| Crystal | Space group | Case | Theory | Result |
|---|---|---|---|---|
| RuIrNi2Al4 | R-3m | - | r²SCAN | D(E) averaged from about 0.4 eV below to about 0.4 eV above E$_F$ 0.458 states/eV per atom |
| Ba$_4$SrSn$_3$O$_{12}$ | Im$\bar{3}$m, #229 | neutral strontium antisite on the barium site ($\mathrm{Sr_{Ba}}$), 40-atom simulation cell | HSE12s | D(E) averaged from about 0.4 eV below to about 0.4 eV above E$_F$ 0.708 states/eV per atom |
| Nb$_3$Mo$_3$CoAl | R3, #146 | substitutional palladium impurity at the cobalt site ($\mathrm{Pd_{Co}}$), sublattice concentration 1/4 | HSE | D(E) averaged from about 0.4 eV below to about 0.4 eV above E$_F$ 0.658 states/eV per atom; spin polarisation in the vicinity of the Fermi level 6.63 %; net spin magnetization integrated over the cell 9.11 μB; maximum local spin moment 2.232 μB |
| Hf$_2$V$_2$C$_3$N | C2/m, #12 | - | HSE | D(E) averaged from about 0.4 eV below to about 0.4 eV above E$_F$ 0.220 states/eV per atom |
| Ge$_3$Sb$_2$SeTe$_5$ | Cm, #8 | neutral copper at an interstitial site ($\mathrm{Cu_{i}}$), 33-atom simulation cell | vdW-DF-cx | D(E) averaged from about 0.4 eV below to about 0.4 eV above E$_F$ 0.364 states/eV per atom |
| Hf$_2$Rh | Fd$\bar{3}$m, #227 | substitutional tantalum impurity at the hafnium site ($\mathrm{Ta_{Hf}}$) (6-fold site), sublattice concentration 1/16 | GGA-PBEsol | D(E) averaged from about 0.4 eV below to about 0.4 eV above E$_F$ 0.966 states/eV per atom |
| TaPt$_2$ | Immm, #71 | neutral hydrogen at an interstitial site ($\mathrm{H_{i}}$), 27-atom simulation cell | HSE | D(E) averaged from about 0.4 eV below to about 0.4 eV above E$_F$ 0.399 states/eV per atom |
| PdIn | C2/m, #12 | neutral indium vacancy ($\mathrm{V_{In}}$) (next to 5 In and 6 Pd), 30-atom simulation cell | HSEsol | D(E) averaged from about 0.4 eV below to about 0.4 eV above E$_F$ 0.329 states/eV per atom |
| NbSe$_2$ | P6$_3$/mmc, #194 | substitutional titanium impurity at the niobium site ($\mathrm{Ti_{Nb}}$) (site 2 of 2), dopant: Ti, 25% | vdW-DF-C09 | D(E) averaged from about 0.4 eV below to about 0.4 eV above E$_F$ 0.594 states/eV per atom |
| ZrTi$_3$V$_2$C$_6$ | C2/m, #12 | - | r²SCAN | D(E) averaged from about 0.4 eV below to about 0.4 eV above E$_F$ 0.342 states/eV per atom |
| Ti$_3$VWC$_5$ | R3m, #160 | - | r2SCAN+SOC | D(E) averaged from about 0.4 eV below to about 0.4 eV above E$_F$ 0.350 states/eV per atom |
| RhNi3Si2 | Pmc21 | - | LDA | D(E) averaged from about 0.4 eV below to about 0.4 eV above E$_F$ 0.321 states/eV per atom |
| ZrPt$_6$Ag | P4/mmm, #123 | substitutional zinc impurity at the platinum site ($\mathrm{Zn_{Pt}}$) (next to 4 Ag and 8 Pt), dopant: Zn, 16.7% | LDA | D(E) averaged from about 0.4 eV below to about 0.4 eV above E$_F$ 0.403 states/eV per atom |
| TaN | P63/mmc | - | r2SCAN+D3(BJ)+SOC | D(E) averaged from about 0.4 eV below to about 0.4 eV above E$_F$ 0.159 states/eV per atom |
| Ru$_2$NiCu | P2/m, #10 | substitutional palladium impurity at the nickel site ($\mathrm{Pd_{Ni}}$), sublattice concentration 1/8 | rev-vdW-DF2 | D(E) averaged from about 0.4 eV below to about 0.4 eV above E$_F$ 1.237 states/eV per atom |
| RhCoZnGa | F-43m | Pb substituting for Ga, 1 in 8 | AM05 | D(E) averaged from about 0.4 eV below to about 0.4 eV above E$_F$ 0.597 states/eV per atom |